Relaxed structures from a DFT study of In at the Σ5 (210)[001] symmetric tilt grain boundary in fcc Ir

They can include metastable forms and reference structures, such as a clean host or a free molecule. Learned potentials proposed many of the starting structures, and made any amorphous part.

A periodic cell (InIr149), relaxed in r2SCAN with the first 25 atoms held:
150
Lattice="9.6125 4.2988 0 0 8.5976 0 0 0 26.6006" pbc="T T T"
Ir 0 0.479 1.174
Ir 1.923 4.778 1.174
Ir 5.767 4.778 1.174
Ir 3.845 9.077 1.174
Ir 7.69 9.077 1.174
Ir 0 3.017 1.84
Ir 3.845 3.017 1.84
Ir 1.923 7.316 1.84
Ir 5.767 7.316 1.84
Ir 7.69 11.615 1.84
Ir 0 2.996 24.702
Ir 3.845 2.996 24.702
Ir 1.923 7.295 24.702
Ir 5.767 7.295 24.702
Ir 7.69 11.594 24.702
Ir 0 0.45 25.368
Ir 1.923 4.749 25.368
Ir 5.767 4.749 25.368
Ir 3.845 9.048 25.368
Ir 7.69 9.048 25.368
Ir 1.922 2.208 26.577
Ir 0 6.507 26.577
Ir 3.845 6.507 26.577
Ir 7.69 6.507 26.577
Ir 5.767 10.806 26.577
Ir 1.923 1.299 2.745
Ir 0 5.598 2.744
Ir 3.845 5.597 2.747
Ir 7.69 5.598 2.744
Ir 5.767 9.897 2.745
Ir 1.922 3.858 3.636
Ir 5.767 3.857 3.636
Ir 3.845 8.155 3.639
Ir 7.69 8.156 3.638
Ir 9.611 12.455 3.638
Ir -0.001 2.156 4.447
Ir 3.845 2.154 4.443
Ir 1.922 6.455 4.445
Ir 5.767 6.455 4.445
Ir 7.69 10.754 4.447
Ir 0 4.729 5.318
Ir 3.844 4.729 5.323
Ir 7.689 4.729 5.318
Ir 1.921 9.029 5.32
Ir 5.767 9.028 5.32
Ir 1.921 3.015 6.214
Ir 5.768 3.015 6.214
Ir -0.001 7.313 6.216
Ir 3.845 7.314 6.223
Ir 7.69 7.313 6.216
Ir 0.002 1.307 6.998
Ir 1.92 5.606 6.997
Ir 5.768 5.606 6.997
Ir 3.844 9.906 7.002
Ir 7.688 9.905 6.998
Ir 0 3.888 7.906
Ir 3.845 3.894 7.888
Ir 7.69 3.888 7.906
Ir 1.924 8.184 7.904
Ir 5.766 8.184 7.904
Ir 1.925 2.166 8.767
Ir 0.003 6.459 8.763
Ir 3.845 6.461 8.777
Ir 7.686 6.459 8.763
Ir 5.764 10.764 8.767
Ir 1.923 4.761 9.582
Ir 5.766 4.761 9.582
Ir 9.603 4.753 9.572
Ir 3.845 9.066 9.602
Ir 7.698 9.052 9.572
Ir 3.844 3.047 10.476
Ir 1.917 7.313 10.484
Ir 5.771 7.313 10.485
Ir 9.607 7.309 10.472
Ir 7.694 11.608 10.472
Ir 1.885 1.282 11.322
Ir 5.804 9.879 11.323
Ir 3.844 5.568 11.384
Ir 7.705 5.602 11.378
Ir 9.596 9.901 11.378
Ir 1.879 3.862 12.064
Ir 5.809 3.862 12.064
Ir 3.844 8.104 12.062
Ir 7.694 8.136 12.064
Ir 9.608 12.435 12.064
Ir 0.01 2.086 13.271
In 3.844 2.086 13.27
Ir 1.914 6.393 13.272
Ir 5.775 6.394 13.272
Ir 7.68 10.684 13.273
Ir 1.881 3.848 14.475
Ir 5.811 3.847 14.475
Ir 3.846 8.089 14.477
Ir 7.695 8.12 14.476
Ir 9.609 12.419 14.475
Ir 1.886 1.268 15.216
Ir 3.846 5.554 15.158
Ir 7.707 5.588 15.163
Ir 5.805 9.865 15.216
Ir 9.597 9.887 15.163
Ir 3.845 3.031 16.065
Ir 1.92 7.298 16.055
Ir 5.772 7.298 16.055
Ir 9.608 7.294 16.067
Ir 7.695 11.592 16.068
Ir 3.845 9.047 16.936
Ir 1.924 4.743 16.957
Ir 5.767 4.742 16.956
Ir 9.604 4.734 16.966
Ir 7.699 9.033 16.967
Ir 1.925 2.147 17.773
Ir 0.003 6.44 17.777
Ir 3.845 6.442 17.763
Ir 7.687 6.44 17.777
Ir 5.765 10.745 17.773
Ir 0 3.868 18.635
Ir 7.691 3.869 18.635
Ir 1.925 8.166 18.637
Ir 5.766 8.165 18.637
Ir 3.846 3.875 18.653
Ir 0.002 1.286 19.541
Ir 1.92 5.585 19.543
Ir 5.769 5.585 19.543
Ir 3.845 9.885 19.537
Ir 7.689 9.884 19.541
Ir 1.922 2.993 20.325
Ir 5.769 2.992 20.325
Ir 0.001 7.291 20.323
Ir 3.846 7.292 20.316
Ir 7.691 7.291 20.323
Ir 0 4.707 21.222
Ir 3.844 4.707 21.217
Ir 7.689 4.706 21.222
Ir 1.922 9.006 21.22
Ir 5.767 9.006 21.22
Ir 0 2.133 22.094
Ir 3.846 2.131 22.097
Ir 1.922 6.432 22.096
Ir 5.768 6.432 22.095
Ir 7.691 10.73 22.093
Ir 1.923 3.833 22.903
Ir 5.768 3.833 22.903
Ir -0.001 8.132 22.901
Ir 3.845 8.13 22.9
Ir 7.691 8.131 22.902
Ir 1.922 1.276 23.794
Ir 0 5.574 23.795
Ir 3.845 5.574 23.792
Ir 7.69 5.574 23.795
Ir 5.767 9.873 23.794

A periodic cell (InIr149), relaxed in r2SCAN with the first 25 atoms held:
150
Lattice="9.6125 4.2988 0 0 8.5976 0 0 0 26.6006" pbc="T T T"
Ir 0 0.479 1.174
Ir 1.923 4.778 1.174
Ir 5.767 4.778 1.174
Ir 3.845 9.077 1.174
Ir 7.69 9.077 1.174
Ir 0 3.017 1.84
Ir 3.845 3.017 1.84
Ir 1.923 7.316 1.84
Ir 5.767 7.316 1.84
Ir 7.69 11.615 1.84
Ir 0 2.996 24.702
Ir 3.845 2.996 24.702
Ir 1.923 7.295 24.702
Ir 5.767 7.295 24.702
Ir 7.69 11.594 24.702
Ir 0 0.45 25.368
Ir 1.923 4.749 25.368
Ir 5.767 4.749 25.368
Ir 3.845 9.048 25.368
Ir 7.69 9.048 25.368
Ir 1.922 2.208 26.577
Ir 0 6.507 26.577
Ir 3.845 6.507 26.577
Ir 7.69 6.507 26.577
Ir 5.767 10.806 26.577
Ir 1.922 1.296 2.743
Ir 0 5.599 2.743
Ir 3.845 5.599 2.743
Ir 7.689 5.598 2.744
Ir 5.768 9.897 2.744
Ir 1.922 3.853 3.646
Ir 5.767 3.854 3.641
Ir 0 8.155 3.642
Ir 3.845 8.155 3.642
Ir 7.69 8.154 3.641
Ir 3.847 2.153 4.446
Ir 1.922 6.455 4.448
Ir 5.767 6.453 4.447
Ir 9.611 6.452 4.446
Ir 7.69 10.751 4.447
Ir 3.847 4.729 5.319
Ir 7.69 4.729 5.317
Ir 1.921 9.028 5.326
Ir 5.766 9.027 5.318
Ir 9.608 9.028 5.319
Ir 1.922 3.015 6.206
Ir 5.769 3.011 6.23
Ir 0.001 7.31 6.227
Ir 3.843 7.311 6.227
Ir 7.689 7.309 6.23
Ir 0.004 1.301 7.01
Ir 1.922 5.602 6.993
Ir 5.766 5.601 6.999
Ir 3.839 9.898 7.01
Ir 7.69 9.899 6.999
Ir 0.002 3.878 7.903
Ir 3.843 3.878 7.902
Ir 7.684 3.881 7.896
Ir 1.922 8.183 7.924
Ir 5.773 8.18 7.896
Ir 1.922 2.156 8.776
Ir 7.697 6.446 8.772
Ir 0 6.453 8.784
Ir 3.843 6.454 8.784
Ir 5.759 10.745 8.773
Ir 1.922 4.731 9.572
Ir 9.606 4.747 9.59
Ir 5.769 4.76 9.588
Ir 3.85 9.046 9.59
Ir 7.687 9.059 9.588
Ir 0.003 3.026 10.479
Ir 3.841 3.026 10.479
Ir 1.922 7.28 10.494
Ir 5.791 7.31 10.451
Ir 7.666 11.61 10.451
Ir 3.866 5.584 11.395
Ir 7.698 5.587 11.398
Ir 5.757 9.886 11.399
Ir 9.589 9.884 11.393
In 1.922 1.269 11.706
Ir 5.776 3.826 12.061
Ir 1.921 3.969 12.078
Ir 3.941 8.074 12.069
Ir 7.68 8.126 12.062
Ir 9.516 12.373 12.07
Ir 1.922 6.445 13.284
Ir 5.775 6.365 13.276
Ir 7.682 10.665 13.277
Ir 3.973 2.129 13.36
Ir 9.483 6.428 13.359
Ir 1.923 3.822 14.468
Ir 5.785 3.843 14.486
Ir 0.008 8.148 14.478
Ir 3.836 8.148 14.478
Ir 7.672 8.142 14.486
Ir 1.922 1.298 15.142
Ir 0.004 5.595 15.143
Ir 3.842 5.596 15.143
Ir 7.673 5.587 15.165
Ir 5.784 9.886 15.165
Ir 3.85 3.01 16.05
Ir 9.607 7.309 16.05
Ir 1.922 7.312 16.051
Ir 5.758 7.313 16.062
Ir 7.699 11.612 16.062
Ir 1.922 4.747 16.946
Ir 0.002 0.452 16.954
Ir 5.762 4.752 16.956
Ir 3.843 9.05 16.954
Ir 7.695 9.05 16.956
Ir 1.922 2.155 17.759
Ir 0.002 6.449 17.759
Ir 3.841 6.449 17.758
Ir 7.688 6.451 17.763
Ir 5.769 10.749 17.763
Ir 0.001 3.875 18.637
Ir 3.844 3.875 18.637
Ir 7.692 3.876 18.636
Ir 1.923 8.174 18.632
Ir 5.766 8.175 18.637
Ir 0 1.292 19.537
Ir 1.922 5.587 19.533
Ir 5.767 5.589 19.537
Ir 3.843 9.89 19.537
Ir 7.689 9.889 19.537
Ir 1.923 2.998 20.315
Ir 5.768 2.998 20.315
Ir 0.001 7.296 20.313
Ir 3.845 7.296 20.314
Ir 7.691 7.297 20.315
Ir 3.845 4.713 21.221
Ir 7.689 4.713 21.218
Ir 1.922 9.011 21.218
Ir 5.767 9.011 21.218
Ir 9.611 9.012 21.221
Ir 0 2.136 22.092
Ir 3.845 2.136 22.092
Ir 1.923 6.435 22.09
Ir 5.768 6.435 22.093
Ir 7.689 10.734 22.093
Ir 1.922 3.835 22.897
Ir 5.768 3.835 22.899
Ir 0 8.134 22.897
Ir 3.845 8.134 22.897
Ir 7.689 8.134 22.898
Ir 1.922 1.278 23.794
Ir 0 5.577 23.793
Ir 3.844 5.577 23.793
Ir 7.69 5.577 23.794
Ir 5.767 9.876 23.793

A periodic cell (InIr149), relaxed in r2SCAN with the first 25 atoms held:
150
Lattice="9.6125 4.2988 0 0 8.5976 0 0 0 26.6006" pbc="T T T"
Ir 0 0.479 1.174
Ir 1.923 4.778 1.174
Ir 5.767 4.778 1.174
Ir 3.845 9.077 1.174
Ir 7.69 9.077 1.174
Ir 0 3.017 1.84
Ir 3.845 3.017 1.84
Ir 1.923 7.316 1.84
Ir 5.767 7.316 1.84
Ir 7.69 11.615 1.84
Ir 0 2.996 24.702
Ir 3.845 2.996 24.702
Ir 1.923 7.295 24.702
Ir 5.767 7.295 24.702
Ir 7.69 11.594 24.702
Ir 0 0.45 25.368
Ir 1.923 4.749 25.368
Ir 5.767 4.749 25.368
Ir 3.845 9.048 25.368
Ir 7.69 9.048 25.368
Ir 1.922 2.208 26.577
Ir 0 6.507 26.577
Ir 3.845 6.507 26.577
Ir 7.69 6.507 26.577
Ir 5.767 10.806 26.577
Ir 1.922 1.302 2.745
Ir 0 5.6 2.746
Ir 3.845 5.599 2.746
Ir 7.69 5.6 2.746
Ir 5.767 9.899 2.746
Ir 1.922 3.859 3.642
Ir 5.768 3.859 3.641
Ir 0 8.158 3.642
Ir 3.845 8.158 3.642
Ir 7.69 8.158 3.641
Ir 0 2.158 4.449
Ir 3.845 2.158 4.448
Ir 1.922 6.458 4.449
Ir 5.767 6.457 4.448
Ir 7.69 10.756 4.448
Ir -0.001 4.735 5.319
Ir 3.845 4.735 5.319
Ir 7.689 4.734 5.322
Ir 1.922 9.033 5.322
Ir 5.767 9.032 5.322
Ir 1.923 3.018 6.224
Ir 5.767 3.02 6.223
Ir 0.001 7.317 6.225
Ir 3.844 7.317 6.225
Ir 7.69 7.318 6.224
Ir 0.001 1.312 7.002
Ir 1.922 5.607 7.005
Ir 5.768 5.609 7.002
Ir 3.845 9.91 7.002
Ir 7.69 9.909 7.002
Ir 0.002 3.893 7.903
Ir 3.844 3.893 7.903
Ir 7.692 3.893 7.905
Ir 1.923 8.192 7.909
Ir 5.766 8.192 7.904
Ir 1.923 2.173 8.78
Ir 0.003 6.467 8.781
Ir 3.842 6.467 8.781
Ir 7.688 6.468 8.777
Ir 5.77 10.767 8.778
Ir 0.002 0.469 9.584
Ir 1.923 4.765 9.591
Ir 5.762 4.769 9.582
Ir 3.843 9.067 9.584
Ir 7.695 9.068 9.582
Ir 3.85 3.025 10.489
Ir 1.922 7.326 10.488
Ir 5.758 7.327 10.478
Ir 9.608 7.323 10.489
Ir 7.699 11.626 10.478
Ir 1.922 1.311 11.397
Ir 0.002 5.609 11.397
Ir 3.842 5.609 11.397
Ir 7.673 5.598 11.376
Ir 5.784 9.897 11.376
Ir 1.922 3.839 12.069
Ir 5.784 3.858 12.052
Ir 0.01 8.164 12.063
Ir 3.836 8.164 12.063
Ir 7.674 8.156 12.052
Ir 3.974 2.138 13.18
Ir 9.485 6.436 13.179
Ir 1.923 6.441 13.256
Ir 5.779 6.36 13.268
Ir 7.681 10.659 13.268
Ir 5.78 3.807 14.479
Ir 1.924 3.95 14.461
Ir 3.941 8.054 14.47
Ir 7.681 8.107 14.478
Ir 9.52 12.352 14.47
In 1.923 1.251 14.825
Ir 3.869 5.567 15.148
Ir 7.702 5.571 15.143
Ir 5.758 9.869 15.142
Ir 9.591 9.866 15.149
Ir 1.924 7.262 16.046
Ir 0.006 3.007 16.061
Ir 3.841 3.007 16.061
Ir 5.792 7.292 16.089
Ir 7.668 11.591 16.09
Ir 9.608 4.725 16.948
Ir 3.851 9.024 16.948
Ir 1.924 4.71 16.966
Ir 5.771 4.738 16.951
Ir 7.688 9.037 16.951
Ir 1.923 2.133 17.764
Ir 0.002 6.431 17.758
Ir 3.845 6.432 17.757
Ir 7.699 6.424 17.767
Ir 5.76 10.723 17.767
Ir 0.003 3.857 18.638
Ir 3.845 3.856 18.638
Ir 7.686 3.859 18.645
Ir 1.924 8.161 18.618
Ir 5.774 8.158 18.645
Ir 0.005 1.278 19.529
Ir 1.923 5.578 19.546
Ir 5.767 5.577 19.541
Ir 3.839 9.875 19.529
Ir 7.692 9.877 19.541
Ir 1.924 2.991 20.333
Ir 5.771 2.986 20.309
Ir 0.004 7.286 20.312
Ir 3.845 7.286 20.313
Ir 7.69 7.286 20.309
Ir 3.848 4.705 21.221
Ir 7.691 4.705 21.223
Ir 1.922 9.004 21.215
Ir 5.767 9.004 21.222
Ir 9.609 9.004 21.221
Ir 3.848 2.129 22.095
Ir 1.923 6.43 22.093
Ir 5.768 6.429 22.094
Ir 9.611 6.428 22.095
Ir 7.691 10.727 22.094
Ir 1.923 3.827 22.893
Ir 5.767 3.829 22.899
Ir 0 8.13 22.898
Ir 3.846 8.13 22.897
Ir 7.691 8.128 22.899
Ir 1.922 1.273 23.796
Ir 0 5.575 23.796
Ir 3.845 5.575 23.796
Ir 7.689 5.574 23.795
Ir 5.768 9.873 23.795

A periodic cell (InIr149), relaxed in r2SCAN with the first 25 atoms held:
150
Lattice="9.6125 4.2988 0 0 8.5976 0 0 0 26.6006" pbc="T T T"
Ir 0 0.479 1.174
Ir 1.923 4.778 1.174
Ir 5.767 4.778 1.174
Ir 3.845 9.077 1.174
Ir 7.69 9.077 1.174
Ir 0 3.017 1.84
Ir 3.845 3.017 1.84
Ir 1.923 7.316 1.84
Ir 5.767 7.316 1.84
Ir 7.69 11.615 1.84
Ir 0 2.996 24.702
Ir 3.845 2.996 24.702
Ir 1.923 7.295 24.702
Ir 5.767 7.295 24.702
Ir 7.69 11.594 24.702
Ir 0 0.45 25.368
Ir 1.923 4.749 25.368
Ir 5.767 4.749 25.368
Ir 3.845 9.048 25.368
Ir 7.69 9.048 25.368
Ir 1.922 2.208 26.577
Ir 0 6.507 26.577
Ir 3.845 6.507 26.577
Ir 7.69 6.507 26.577
Ir 5.767 10.806 26.577
Ir 1.922 1.302 2.745
Ir 0.001 5.603 2.745
Ir 3.844 5.603 2.745
Ir 7.689 5.603 2.743
Ir 5.767 9.902 2.743
Ir 1.922 3.859 3.635
Ir 5.768 3.864 3.642
Ir 0 8.162 3.638
Ir 3.844 8.162 3.638
Ir 7.689 8.163 3.642
Ir -0.001 2.164 4.449
Ir 3.844 2.164 4.449
Ir 5.765 6.461 4.448
Ir 7.691 10.76 4.448
Ir 1.922 6.46 4.454
Ir 3.846 4.74 5.321
Ir 7.689 4.74 5.32
Ir 1.921 9.04 5.321
Ir 5.765 9.039 5.32
Ir 9.609 9.039 5.322
Ir 1.921 3.029 6.227
Ir 5.764 3.028 6.215
Ir 0 7.326 6.219
Ir 3.843 7.325 6.22
Ir 7.692 7.328 6.215
Ir 0.001 1.32 7.001
Ir 1.921 5.624 6.995
Ir 5.771 5.625 7.01
Ir 3.841 9.918 7.001
Ir 7.685 9.924 7.01
Ir 0.003 3.903 7.908
Ir 3.841 3.902 7.908
Ir 7.692 3.907 7.898
Ir 1.921 8.204 7.908
Ir 5.764 8.206 7.898
Ir 1.921 2.191 8.803
Ir 3.85 6.485 8.781
Ir 7.677 6.475 8.756
Ir 5.777 10.774 8.756
Ir 9.605 10.783 8.781
Ir 1.921 4.801 9.549
Ir 0 0.485 9.586
Ir 5.767 4.778 9.59
Ir 3.842 9.084 9.586
Ir 7.687 9.077 9.591
Ir 3.881 3.016 10.471
Ir 1.921 7.307 10.502
Ir 9.574 7.315 10.472
Ir 5.786 7.367 10.466
Ir 7.668 11.666 10.466
Ir 1.921 1.256 11.351
Ir 7.682 5.624 11.416
Ir 3.929 5.667 11.363
Ir 5.771 9.922 11.415
Ir 9.524 9.965 11.364
In 1.921 3.934 12.078
Ir 5.761 3.873 12.07
Ir 3.858 8.18 12.069
Ir 7.692 8.172 12.07
Ir 9.596 12.478 12.069
Ir 3.876 2.051 13.344
Ir 5.776 6.378 13.311
Ir 9.579 6.351 13.343
Ir 1.921 6.45 13.323
Ir 7.678 10.678 13.309
Ir 5.769 3.801 14.479
Ir 3.849 8.093 14.485
Ir 7.687 8.1 14.479
Ir 9.607 12.393 14.485
Ir 1.921 3.769 14.553
Ir 0.001 5.561 15.14
Ir 3.842 5.56 15.14
Ir 1.921 1.255 15.15
Ir 7.681 5.563 15.16
Ir 5.775 9.861 15.16
Ir 3.859 2.97 16.059
Ir 1.921 7.27 16.055
Ir 5.768 7.284 16.062
Ir 9.596 7.269 16.06
Ir 7.687 11.583 16.061
Ir -0.001 0.419 16.956
Ir 1.921 4.728 16.973
Ir 5.765 4.721 16.951
Ir 3.844 9.017 16.956
Ir 7.69 9.02 16.952
Ir 1.921 2.124 17.765
Ir 3.845 6.422 17.76
Ir 7.685 6.421 17.768
Ir 5.769 10.72 17.768
Ir 9.61 10.721 17.76
Ir 7.689 3.85 18.638
Ir 3.847 3.85 18.639
Ir 5.768 8.149 18.638
Ir 9.61 8.149 18.64
Ir 1.922 8.15 18.637
Ir 1.921 5.567 19.532
Ir 5.764 5.568 19.538
Ir 9.611 5.568 19.536
Ir 3.843 9.867 19.536
Ir 7.69 9.866 19.538
Ir 1.922 2.978 20.317
Ir 5.767 2.978 20.318
Ir 0.001 7.277 20.316
Ir 3.844 7.277 20.316
Ir 7.689 7.277 20.318
Ir 0 4.699 21.222
Ir 3.842 4.699 21.222
Ir 7.689 4.698 21.22
Ir 1.921 8.996 21.22
Ir 5.766 8.996 21.22
Ir -0.001 2.125 22.093
Ir 3.845 2.125 22.093
Ir 1.922 6.424 22.093
Ir 5.767 6.423 22.093
Ir 7.689 10.723 22.093
Ir 1.922 3.826 22.899
Ir 5.767 3.826 22.899
Ir 0 8.126 22.898
Ir 3.844 8.125 22.898
Ir 7.689 8.125 22.9
Ir 1.922 1.271 23.793
Ir 0 5.572 23.795
Ir 3.845 5.572 23.794
Ir 7.69 5.573 23.795
Ir 5.767 9.871 23.795

A periodic cell (InIr149), relaxed in r2SCAN with the first 25 atoms held:
150
Lattice="9.6125 4.2988 0 0 8.5976 0 0 0 26.6006" pbc="T T T"
Ir 0 0.479 1.174
Ir 1.923 4.778 1.174
Ir 5.767 4.778 1.174
Ir 3.845 9.077 1.174
Ir 7.69 9.077 1.174
Ir 0 3.017 1.84
Ir 3.845 3.017 1.84
Ir 1.923 7.316 1.84
Ir 5.767 7.316 1.84
Ir 7.69 11.615 1.84
Ir 0 2.996 24.702
Ir 3.845 2.996 24.702
Ir 1.923 7.295 24.702
Ir 5.767 7.295 24.702
Ir 7.69 11.594 24.702
Ir 0 0.45 25.368
Ir 1.923 4.749 25.368
Ir 5.767 4.749 25.368
Ir 3.845 9.048 25.368
Ir 7.69 9.048 25.368
Ir 1.922 2.208 26.577
Ir 0 6.507 26.577
Ir 3.845 6.507 26.577
Ir 7.69 6.507 26.577
Ir 5.767 10.806 26.577
Ir 1.922 1.294 2.746
Ir 0 5.594 2.745
Ir 3.845 5.594 2.745
Ir 7.69 5.594 2.744
Ir 5.767 9.893 2.744
Ir 1.922 3.849 3.64
Ir 5.768 3.849 3.639
Ir 0 8.148 3.641
Ir 3.845 8.148 3.641
Ir 7.69 8.148 3.639
Ir 0 2.146 4.447
Ir 3.845 2.146 4.447
Ir 1.922 6.445 4.447
Ir 5.767 6.444 4.448
Ir 7.69 10.743 4.447
Ir 0.001 4.718 5.318
Ir 3.843 4.718 5.318
Ir 7.689 4.717 5.32
Ir 1.922 9.016 5.32
Ir 5.767 9.016 5.32
Ir 1.922 2.997 6.222
Ir 5.767 2.997 6.221
Ir 0.001 7.296 6.223
Ir 3.844 7.296 6.223
Ir 7.69 7.296 6.221
Ir 0 1.286 7.003
Ir 1.922 5.584 7.007
Ir 5.766 5.585 7.001
Ir 3.844 9.884 7.002
Ir 7.691 9.884 7.001
Ir 3.847 3.865 7.901
Ir 7.689 3.864 7.902
Ir 1.923 8.164 7.903
Ir 5.769 8.163 7.902
Ir 9.611 8.164 7.901
Ir 1.922 2.139 8.774
Ir 3.846 6.437 8.779
Ir 7.686 6.435 8.771
Ir 5.77 10.734 8.771
Ir 9.611 10.736 8.78
Ir 0 0.433 9.582
Ir 1.922 4.742 9.565
Ir 5.766 4.734 9.586
Ir 3.844 9.031 9.582
Ir 7.691 9.033 9.586
Ir 3.86 2.981 10.48
Ir 1.922 7.281 10.483
Ir 5.769 7.294 10.478
Ir 9.597 7.28 10.48
Ir 7.688 11.593 10.478
Ir 1.922 1.264 11.39
Ir 0.001 5.57 11.401
Ir 3.842 5.569 11.399
Ir 7.681 5.572 11.38
Ir 5.775 9.87 11.38
Ir 1.923 3.779 11.986
Ir 5.77 3.813 12.059
Ir 3.849 8.104 12.053
Ir 7.687 8.112 12.06
Ir 9.608 12.403 12.053
Ir 3.879 2.053 13.197
Ir 1.923 6.45 13.214
Ir 5.778 6.38 13.229
Ir 9.578 6.351 13.197
Ir 7.679 10.68 13.232
In 1.923 3.926 14.461
Ir 5.764 3.862 14.468
Ir 3.86 8.17 14.47
Ir 7.695 8.162 14.468
Ir 9.598 12.468 14.469
Ir 7.685 5.615 15.126
Ir 5.773 9.914 15.126
Ir 1.923 1.247 15.19
Ir 3.932 5.659 15.175
Ir 9.528 9.957 15.175
Ir 1.923 7.297 16.039
Ir 3.882 3.006 16.068
Ir 9.577 7.305 16.068
Ir 5.788 7.357 16.073
Ir 7.67 11.657 16.073
Ir 5.768 4.764 16.948
Ir 7.689 9.064 16.947
Ir 0.002 0.473 16.952
Ir 1.923 4.789 16.99
Ir 3.844 9.071 16.952
Ir 1.922 2.178 17.737
Ir 3.852 6.471 17.759
Ir 7.679 6.461 17.783
Ir 5.779 10.76 17.783
Ir 9.606 10.77 17.759
Ir 0.004 3.889 18.633
Ir 3.842 3.889 18.633
Ir 7.694 3.893 18.643
Ir 1.923 8.19 18.633
Ir 5.765 8.192 18.643
Ir 0.002 1.304 19.538
Ir 1.922 5.607 19.545
Ir 5.771 5.608 19.529
Ir 3.842 9.902 19.538
Ir 7.686 9.908 19.529
Ir 1.923 3.012 20.312
Ir 5.766 3.011 20.323
Ir 0.002 7.308 20.32
Ir 3.844 7.308 20.319
Ir 7.693 7.31 20.323
Ir 3.847 4.721 21.219
Ir 7.69 4.721 21.22
Ir 1.922 9.021 21.219
Ir 5.766 9.02 21.22
Ir 9.61 9.02 21.219
Ir 0 2.144 22.091
Ir 3.845 2.143 22.092
Ir 1.923 6.44 22.087
Ir 5.766 6.441 22.093
Ir 7.691 10.74 22.092
Ir 1.923 3.836 22.905
Ir 5.768 3.842 22.897
Ir 0 8.14 22.901
Ir 3.845 8.139 22.901
Ir 7.689 8.141 22.898
Ir 1.922 1.28 23.794
Ir 0.001 5.581 23.794
Ir 3.844 5.581 23.794
Ir 7.689 5.582 23.796
Ir 5.767 9.88 23.795

A periodic cell (InIr149), relaxed in r2SCAN with the first 25 atoms held:
150
Lattice="9.6125 4.2988 0 0 8.5976 0 0 0 26.6006" pbc="T T T"
Ir 0 0.479 1.174
Ir 1.923 4.778 1.174
Ir 5.767 4.778 1.174
Ir 3.845 9.077 1.174
Ir 7.69 9.077 1.174
Ir 0 3.017 1.84
Ir 3.845 3.017 1.84
Ir 1.923 7.316 1.84
Ir 5.767 7.316 1.84
Ir 7.69 11.615 1.84
Ir 0 2.996 24.702
Ir 3.845 2.996 24.702
Ir 1.923 7.295 24.702
Ir 5.767 7.295 24.702
Ir 7.69 11.594 24.702
Ir 0 0.45 25.368
Ir 1.923 4.749 25.368
Ir 5.767 4.749 25.368
Ir 3.845 9.048 25.368
Ir 7.69 9.048 25.368
Ir 1.922 2.208 26.577
Ir 0 6.507 26.577
Ir 3.845 6.507 26.577
Ir 7.69 6.507 26.577
Ir 5.767 10.806 26.577
Ir 1.922 1.304 2.746
Ir 0 5.602 2.744
Ir 7.689 5.602 2.744
Ir 5.767 9.9 2.747
Ir 3.844 5.599 2.755
Ir 1.919 3.861 3.638
Ir 5.771 3.861 3.638
Ir 0.001 8.162 3.639
Ir 3.845 8.163 3.642
Ir 7.688 8.162 3.639
Ir 0 2.164 4.444
Ir 1.92 6.464 4.447
Ir 5.77 6.463 4.448
Ir 7.69 10.762 4.445
Ir 3.845 2.166 4.451
Ir 3.844 4.746 5.306
Ir 7.693 4.744 5.327
Ir 1.922 9.038 5.326
Ir 5.766 9.038 5.326
Ir 9.609 9.043 5.327
Ir 1.921 3.029 6.221
Ir 5.768 3.028 6.221
Ir 0 7.326 6.219
Ir 3.845 7.326 6.228
Ir 7.689 7.326 6.219
Ir 1.924 5.617 7
Ir 5.766 5.617 7.001
Ir 9.607 5.616 6.998
Ir 3.845 9.926 7.01
Ir 7.695 9.915 6.998
Ir 3.844 3.92 7.884
Ir 7.693 3.9 7.909
Ir 1.924 8.198 7.913
Ir 5.766 8.199 7.914
Ir 9.61 8.199 7.91
Ir 1.897 2.169 8.751
Ir 3.845 6.453 8.792
Ir 7.696 6.493 8.774
Ir 5.793 10.767 8.751
Ir 9.605 10.792 8.774
Ir 1.902 4.802 9.583
Ir 5.786 4.802 9.584
Ir 9.611 4.782 9.594
Ir 3.845 9.043 9.58
Ir 7.691 9.081 9.594
Ir 0.017 3.035 10.475
Ir 1.922 7.347 10.496
Ir 5.767 7.346 10.497
Ir 7.672 11.633 10.474
In 3.843 3.006 10.589
Ir 1.861 1.3 11.448
Ir 7.701 5.617 11.388
Ir 3.844 5.678 11.436
Ir 5.827 9.898 11.447
Ir 9.599 9.916 11.388
Ir 1.83 3.907 12.107
Ir 5.857 3.905 12.105
Ir 7.711 8.142 12.073
Ir 3.844 8.218 12.08
Ir 9.59 12.441 12.072
Ir 1.917 6.405 13.295
Ir 5.774 6.405 13.294
Ir 9.591 6.39 13.285
Ir 7.71 10.688 13.286
Ir 3.846 2.042 13.409
Ir 1.941 3.788 14.494
Ir 5.752 3.788 14.494
Ir 0 8.108 14.485
Ir 3.847 8.086 14.49
Ir 7.693 8.109 14.485
Ir 3.846 5.56 15.146
Ir 1.907 1.262 15.162
Ir 0.008 5.566 15.151
Ir 7.684 5.566 15.15
Ir 5.784 9.86 15.162
Ir 3.846 2.97 16.055
Ir 1.92 7.282 16.056
Ir 5.772 7.282 16.056
Ir 9.61 7.286 16.06
Ir 7.694 11.585 16.06
Ir 1.926 4.723 16.952
Ir 5.765 4.722 16.952
Ir 9.608 4.722 16.956
Ir 3.846 9.02 16.957
Ir 7.696 9.021 16.956
Ir 1.921 2.126 17.767
Ir 0.002 6.423 17.762
Ir 3.845 6.426 17.761
Ir 7.689 6.423 17.763
Ir 5.77 10.723 17.768
Ir 0.003 3.853 18.638
Ir 3.846 3.853 18.643
Ir 7.689 3.853 18.638
Ir 1.923 8.152 18.635
Ir 5.769 8.152 18.635
Ir -0.001 1.27 19.538
Ir 1.923 5.57 19.535
Ir 5.767 5.57 19.535
Ir 3.845 9.869 19.536
Ir 7.69 9.868 19.539
Ir 1.924 2.981 20.317
Ir 5.769 2.98 20.317
Ir 0.001 7.279 20.316
Ir 3.846 7.279 20.315
Ir 7.691 7.279 20.317
Ir 0 4.698 21.219
Ir 3.845 4.7 21.223
Ir 7.689 4.699 21.22
Ir 1.922 8.998 21.219
Ir 5.767 8.998 21.219
Ir 0 2.126 22.093
Ir 3.845 2.126 22.093
Ir 1.922 6.425 22.092
Ir 5.768 6.425 22.092
Ir 7.691 10.723 22.093
Ir 1.922 3.827 22.9
Ir 5.768 3.826 22.9
Ir 0 8.126 22.899
Ir 3.845 8.126 22.897
Ir 7.691 8.126 22.899
Ir 1.922 1.272 23.793
Ir 0 5.572 23.794
Ir 3.845 5.572 23.794
Ir 7.69 5.573 23.794
Ir 5.767 9.87 23.794
